First-principles data

When hole transport in Y₄C₇ (No. 14) is calculated with HSE06 + SOC, the Seebeck coefficient at 900 K and a carrier concentration of 1e+18 cm⁻³ is 645 uV/K, the Seebeck coefficient at 900 K and a carrier concentration of 1e+19 cm⁻³ is 476 uV/K, the Seebeck coefficient at 900 K and a carrier concentration of 1e+20 cm⁻³ is 285 uV/K and the Seebeck coefficient at 900 K and a carrier concentration of 1e+21 cm⁻³ is 125 uV/K. We ran PBEsol + SOC on Ti₄WIr₃ (No. 139) and found that its ħΩ_p is 3.5 eV, its Fermi velocity vF (rms) is 0.34 ×10⁶ m/s, its spin-summed density of states at the Fermi energy is 0.59 per eV per atom, its λep is 0.45, its transport e-ph coupling strength (λtr) is 0.48 and its median phonon energy weighted by α_tr²F(ω)/ω is 13 meV. We ran r2SCAN+rVV10 on EuI2 (P21/c) and found that its highest phonon frequency ω_max is 135 cm⁻¹, its ωLO,max at Γ is 135 cm⁻¹, its average phonon frequency ⟨ω⟩ is 73 cm⁻¹, its Debye temperature θD from the average phonon frequency is 141 K, its largest gap in the vibrational density of states (VDOS) is 0 cm⁻¹ and its ZPE is 13.7 meV/atom. We ran DFT-r2SCAN on NaYP2O7 (P21) and found that its high-frequency dielectric constant ε∞ is 2.51, its ionic contribution to the dielectric constant is 4.50, its refractive index is 1.59, its Δn is 0.020, its normal-incidence reflectivity from ε∞ is 0.051 and its electronic polarizability is 12.3 Å³ per formula unit. When n-type conduction in rutile PtO₂ is calculated with r2SCAN + SOC (remark: The undoped crystal's own electrons and holes change the coefficient by 10 μV/K or more up to 10²¹ per cm³ at 300 K, up to 10²¹ at 600 K and up to 10²¹ at 900 K, and the second set's often at heavier doping and lower temperature too. Those values hang on the overlap, and on giving electrons and holes the same relaxation time. r2SCAN can close a real gap. HSE06 gives these bands a gap of 0.74 eV), the Seebeck coefficient at 600 K and a carrier concentration of 1e+18 cm⁻³ is -45 uV/K, the Seebeck coefficient at 600 K and a carrier concentration of 1e+19 cm⁻³ is -45 uV/K, the Seebeck coefficient at 600 K and a carrier concentration of 1e+20 cm⁻³ is -48 uV/K and the Seebeck coefficient at 600 K and a carrier concentration of 1e+21 cm⁻³ is -66 uV/K. We ran r2SCAN + SOC on InGa₂As₃ (No. 9) (remark: The undoped crystal's own electrons and holes change the coefficient by 10 μV/K or more up to 10¹⁸ per cm³ at 900 K, and the second set's often at heavier doping and lower temperature too. Those values hang on the gap, and on giving electrons and holes the same relaxation time. r2SCAN usually makes a gap too narrow. HSE06 gives these bands a gap of 0.91 eV) and found that its σ/τ (undoped, best-conducting axis, 300 K) is 2e-05 ×10¹⁸ per Ω m s, its σ/τ (undoped, best-conducting axis, 600 K) is 0.013 ×10¹⁸ per Ω m s, its σ/τ (undoped, best-conducting axis, 900 K) is 0.15 ×10¹⁸ per Ω m s, its intrinsic conductivity per relaxation time σ/τ at 300 K along the second most conductive axis is 1.9e-05 ×10¹⁸ per Ω m s, its intrinsic conductivity per relaxation time σ/τ at 600 K along the second most conductive axis is 0.013 ×10¹⁸ per Ω m s and its intrinsic conductivity per relaxation time σ/τ at 900 K along the second most conductive axis is 0.14 ×10¹⁸ per Ω m s. We ran r2SCAN+rVV10 on Ga4Sb3As (P-43m) (remark: without LO-TO splitting) and found that its highest Γ-point phonon frequency is 237 cm⁻¹. We ran r2SCAN+rVV10 on SrCa5Se6 (C2/m) (at 600 K) and found that its frequency at 50% cumulative lattice thermal conductivity for 100 nm grains is 79 cm⁻¹ and its frequency at 90% cumulative lattice thermal conductivity for 100 nm grains is 133 cm⁻¹.